Simulation summary

Formula	Symmetry	Case	Method	Remark	Result	measured
IrNi2Au	Pmmm	-	DFT (PBE)	-	ΔE_f 0.1 eV/atom	-
(11-20) MgY2C2 surface	P-6m2	slab thickness = 3.7 Å	r2SCAN meta-GGA	-	D(E) averaged from about 0.2 eV below to about 0.2 eV above E_F 0.495 states/eV per atom	-
WMoSe2Te2	P3m1	scandium at the tungsten position (Sc(W)), 1 of 4 replaced	DFT (PBE)	doubtful: the moment doesn't fit the electron count, so bands are partly filled on this k-mesh	total magnetic moment per cell 0.521 μ_B; maximum local spin moment 0.129 μ_B	-
MoPt2-type VPt2	Immm	(001) surface, 8.4 Å film	DFT (PBE)	-	D(E) averaged from about 0.2 eV below to about 0.2 eV above E_F 1.309 states/eV per atom	-
RbAu	Pm-3m	(110) surface, 14.8 Å film	DFT (PBE)	-	computed direct band gap 0.837 eV	-
Sc3GaB5Al3N12	P31m	-	DFT (PBEsol)	-	V/N 9 Å³ per atom	-
Ga3BP4	P-43m	-	r2SCAN meta-GGA	-	electron effective mass 0.27 m₀	-
ZnBi2Se4	R-3m	isolated sheet, number of layers: 2	LDA+U	-	electron affinity (EA) 5.1 eV	-
HfZr3CN3	R3m	sulfur at the nitrogen position (S(N)) (site 2 of 3), 1 of 12 replaced	DFT (PBEsol)	-	D(E) averaged from about 0.4 eV below to about 0.4 eV above E_F 0.266 states/eV per atom	-
(001) rock-salt cesium chloride surface	-	slab thickness = 6.9 Å	DFT (PBE)	-	ionisation energy 5.8 eV	CsCl (Pm-3m): ionisation energy = 7.71 eV (photoelectric threshold)
Fe2SeTe	P-6m2	-	DFT (PBE)	-	D(E) averaged from about 0.4 eV below to about 0.4 eV above E_F 1.051 states/eV per atom; spin polarisation of the electronic states near the Fermi level -43.94 %; maximum local spin moment 2.231 μ_B	-
Ru3Ga	P63/mmc	neutral gallium on the ruthenium site (Ga(Ru)), 24-site supercell	DFT (PBEsol)	-	mean radial shift ⟨Δr⟩ of the defect's first neighbours (negative if inward) 0.005 Å; maximum atomic displacement in the host lattice 0.077 Å	-
rock-salt titanium nitride	Fm-3m	niobium at the titanium position (Nb(Ti)), x_Nb = 6.25%	DFT (PBEsol)	-	D(E) averaged from about 0.4 eV below to about 0.4 eV above E_F 0.393 states/eV per atom	-
YScN2	P4/mmm	-	DFT (PBE)	-	θ_D from the mean sound velocity 708.0 K	-
(100) Fe3Co2Pt surface	P2/m	slab thickness = 12.6 Å	DFT (PBE)	-	E_vac − E_F 4.9 eV	-
Fe2CoNi	Pmmm	-	DFT (PBEsol)	without LO-TO splitting	highest Γ-point phonon frequency 313 cm-1	-